Q: What does DFT-PBEsol give for CuVAsO6 [Cc]?
A: The density is 4.092 g/cm³, the mean distance to the nearest neighbour is 1.722 Å, the lattice constant a is 9.998 Å, the lattice constant b is 8.937 Å, the lattice constant c is 5.505 Å and the β of the conventional cell is 109.6 °.

Task: estimate the PET-OMAD-S (machine-learned potential) result for V₄Si₃Ge [Pmmm, No. 47].
Answer: bulk modulus 166 GPa

Q: What does PBEsol+D3 give for CdZnS₂ [P3m1, No. 156]?
A: The volume is 21.7 Å³ per atom.

Q: What does DFT-PBEsol give for Sc₂CoSiAs₄ [P-6m2, No. 187]?
A: The density is 4.370 g/cm³, the mean distance to the nearest neighbour is 2.470 Å, the lattice constant a is 4.123 Å, the lattice constant c is 12.30 Å and the mean distance from the As site to its first shell of neighbours is 2.495 Å.